Calculated properties

Au2CdAt4 (I-42m) | r2SCAN+rVV10 | cell volume per atom: 38.0 Å³ per atom
Cu1 La2 Rh4 Sb3 (#115) | r2SCAN | average atomic basin volume of lanthanum from Bader analysis: 21.8 Å^3 | average atomic basin volume of rhodium from Bader analysis: 20.8 Å^3 | average atomic basin volume of copper from Bader analysis: 14.4 Å^3 | average atomic basin volume of antimony from Bader analysis: 21.9 Å^3
Mo1 Nb2 O8 (#1) | GW (G0W0 from r2SCAN) | calculated Eg (direct): 4.13 eV | quasiparticle weight at the valence band maximum: 0.74 | renormalisation factor Z at the conduction-band minimum: 0.78 | calculated Eg^SOC: 3.66 eV | calculated lowest direct energy gap with spin–orbit effects: 4.13 eV
Br2 Dy1 I1 (#12) | r2SCAN+rVV10 | absolute value of the nuclear quadrupole coupling constant of bromine: 68.6 MHz | highest Br NQR frequency: 34.6 MHz
V2ZnAl (P4/mmm) | r2SCAN | nearest-neighbour Al–Al distance: 2.67 Å | nearest-neighbour V–V distance: 2.67 Å | nearest-neighbour Zn–Zn distance: 2.67 Å
F2 Mn3 O4 Si1 (#62) | r2SCAN+U | elastic stiffness constant C44: 50.9 GPa | elastic stiffness constant C55: 36.9 GPa | elastic stiffness constant C66: 32.7 GPa
K2PuCl6 (P-1) | r2SCAN+rVV10 shifted to the HSE06 gap | refractive index na at 589 nm: 1.74 | refractive index at 589 nm nearly normal to the ac plane: 1.74 | refractive index (589 nm, 29° from c): 1.79
AgAu7In2Sn2 (I4/mmm) | r2SCAN | cell volume per atom: 22.4 Å³ per atom
Ag15 Al4 Sn1 (#123) | r2SCAN | Ag 4d PDOS at EF (states/eV/Ag atom): 0.051 | Al 3p PDOS at EF (states/eV/Al atom): 0.56 | Sn 5s PDOS at EF (states/eV/Sn atom): 0.10 | Sn 5p PDOS at EF (states/eV/Sn atom): 0.61
Sc3PtSi3 (Pnma) | r2SCAN | nearest-neighbour Si–Si distance: 2.37 Å | nearest-neighbour Pt–Si distance: 2.40 Å | nearest-neighbour Sc–Si distance: 2.71 Å
Co3 Se12 Ta4 (#2) | r2SCAN+rVV10 | electron effective mass parallel to the layers: 0.35 m₀ | electron density-of-states effective mass: 1.0 m₀ | effective conduction band density of states (300 K): 2.7e+19 per cm³ | separation between the lowest conduction band and the next one of the same spin: 0.29 eV | energy separation to the opposite-spin conduction band minimum: 0.01 eV | hole effective mass mp*: 0.47 m₀
Mn2 Nb1 Ti3 (#123) | r2SCAN | plasma energy ħω_p: 4.87 eV | r.m.s. Fermi speed: 3.87 ×10⁵ m/s | electrical resistivity times electron MFP: 8.62 ×10⁻¹⁶ Ω m² | minimum plasma frequency: 3.17 eV | maximum plasma energy ħω_p: 5.52 eV | resistivity scaling figure of merit ρλ for the best axis: 6.73 ×10⁻¹⁶ Ω m²
Na1 O7 Se2 Sm1 (#14) | r2SCAN | density: 4.85 g/cc
Hf4 Pt1 Zn3 (#25) | r2SCAN | elastic stiffness constant C44: 79.3 GPa | elastic stiffness constant C55: 41.3 GPa | elastic stiffness constant C66: 115 GPa
Ag2 Br1 Cl2 Rb1 (#11) | r2SCAN+rVV10 | formation energy relative to the convex hull: 46 meV per atom | cohesive energy (E_coh): 2.97 eV/atom | density: 4.54 g/cc
LiCuInF6 (P42nm) | r2SCAN | formation energy: -2.55 eV/atom